Simulation summary

We ran PBEsol on the band of the antisymmetric Ge-H stretch of GeH3 bonded to Ge (2 modes per cell) at the reacting site after the step GeH4(g) → GeH3* + H* (at neighbouring atoms of two dimers in one row (bare Ge and bare Ge)) on clean 2×1-reconstructed Si(001) surface (cell area 2.4 nm²) (remark: not checked against measurements; the product may have lower forms; rough, from few k-points) and found that its IR band intensity per simulation cell (sum over both field directions parallel to the surface) is 230 km/mol.

When the band of the O-H stretch of OH bonded to Si (one mode per cell) at the reacting site before the step O-SiH3* + H2O → O-SiH2(OH)* + H2 (earlier: SiH3(NiPr2) binds at O-H and loses NiPr2 as HNiPr2) on α-cristobalite SiO2(101) with 4.9 single silanols per nm² (1.6 nm² cell) is calculated with PBEsol (remark: not checked against measurements; rough, from few k-points), the IR band intensity per simulation cell (sum over both field directions parallel to the surface) is 440 km/mol.